Q: What does transition-state theory on HSE06-D3(BJ)//r2SCAN+rVV10 give for the reaction O-GaMe2* + NH2 → O-GaMe(CH2)* + NH3 (hydrogen abstraction by a radical; following O-H* + GaMe3 → O-GaMe2* + CH4; the grafted Ga is bonded to one O and one OH of the surface) on α-cristobalite SiO2(101) surface with 4.9 single silanol groups/nm² (slab area 1.63 nm² per cell) (remark: not checked against measurements; a lower path may exist; depends by tenths of an eV on whether the radical is hydrogen-bonded; depends on whether the radical takes a hydrogen bond)?
A: The log10 of the rate constant of crossing the barrier in s⁻¹ (from the adsorbed state, 300 °C) is 7.1 and the log10 of the rate constant of crossing the barrier in s⁻¹ (from the adsorbed state, 400 °C) is 7.9.

Task: estimate the transition-state theory on RPBE//r2SCAN+rVV10 result for the reaction GeH2* → Ge* + H2(g) (elimination from an adsorbed fragment; the group's H leaves with one of its own H atoms) bridging neighbouring atoms of two dimers in one row (Ge and Ge) on Si(001) 2×1 surface with the first layer replaced by Ge, without co-adsorbates (periodic surface cell, 2.36 nm²) (remark: not checked against measurements; other bonds change too; the surface rearranged as it relaxed).
Answer: log10 of the rate constant of crossing the barrier in s⁻¹ (400 °C) 6.0, log10 of the rate constant of crossing the barrier in s⁻¹ (600 °C) 7.8, log10 of the rate constant of crossing the barrier in s⁻¹ (800 °C) 8.8 and log10 of the rate constant of crossing the barrier in s⁻¹ (1000 °C) 9.6

Q: What does transition-state theory on r2SCAN+rVV10 give for the reaction SiCl2* → SiCl* + Cl* (decomposition of an adsorbed fragment; the group's Cl moves to a surface Si atom that is two bonds from its site) bridging the two atoms of one dimer (Si and Si) on otherwise clean Si(001)-2×1 (2.36 nm² cell) (remark: this method missed its lab check on barriers; a state with two lone dangling bonds may have a lower, spin-polarized form)?
A: The log10 of the rate constant of crossing the barrier in s⁻¹ (400 °C) is 7.6, the log10 of the rate constant of crossing the barrier in s⁻¹ (600 °C) is 8.7, the log10 of the rate constant of crossing the barrier in s⁻¹ (800 °C) is 9.4 and the log10 of the rate constant of crossing the barrier in s⁻¹ (1000 °C) is 9.9.